First-principles data

crystal & symmetry & theory & spectral width of the indefinite-permittivity range [eV] & interband ε$_{2}$ averaged over 800–2500 nm \\
\hline
Ba$_{2}$CaLaSe$_{4}$ & P2/m & r2SCAN+rVV10 & 0.00 & 0.73 \\
Sc$_{8}$Ge$_{3}$PTe$_{4}$ & R$\bar{3}$m & r²SCAN & 0.00 & 8.6 \\
La2MnZnN & P4/mmm & r²SCAN & 0.00 & 41 \\
Mg$_{3}$AgZn$_{8}$ & P3m1 & r²SCAN & 0.00 & 56 \\
Ba$_{2}$Pd$_{4}$ZnGe$_{3}$ & P$\bar{4}$m2 & r²SCAN & 0.00 & 36 \\
Sr2Pd5Si4 & Cmce & r²SCAN & 0.00 & 27 \\
GaBi & P2$_{1}$/m & r2SCAN+rVV10 & 0.00 & 46 \\
BaPd2As2 & P21/m & r²SCAN & 0.00 & 29 \\
Ca$_{3}$Cu$_{8}$Ag & R3m & r²SCAN & 0.00 & 41 \\
PrZn$_{2}$ & Imma & r²SCAN & 0.00 & 38 \\
Mg$_{5}$PdAu$_{2}$ & Pbam & r²SCAN & 0.00 & 48 \\
La$_{2}$Pt$_{3}$Zn$_{2}$ & Cmcm & r²SCAN & 0.00 & 40 \\
TbPdGa$_{2}$ & Cmcm & r²SCAN & 0.00 & 29 \\
La$_{2}$ScHfP$_{4}$ & P2/m & r²SCAN & 0.00 & 2.7 \\
Ni$_{3}$Au$_{2}$Ga$_{8}$ & Cmmm & r²SCAN & 0.00 & 40 \\
Sr$_{2}$Mg$_{3}$Pd$_{4}$ & Cmce & r²SCAN & 0.00 & 44 \\
PrPdGa & Pnma & r²SCAN & 0.00 & 50 \\
Hf$_{2}$BBi & R$\bar{3}$m & r²SCAN & 0.00 & 22 \\
Mg$_{2}$HfPd$_{3}$ & P4/mmm & r²SCAN & 0.00 & 29 \\
Y2Pt8Sb & Amm2 & r²SCAN & 0.00 & 51 \\
La$_{2}$IrAu$_{3}$Ga$_{4}$ & P$\bar{4}$m2 & r²SCAN & 0.00 & 43 \\
Sc$_{2}$TiZn & P4/mmm & r²SCAN & 0.00 & 37 \\
Sr2PtIn2 & C2/m & r²SCAN & 0.00 & 29 \\
TbRh2Ge2 & I4/mmm & r²SCAN & 0.00 & 31 \\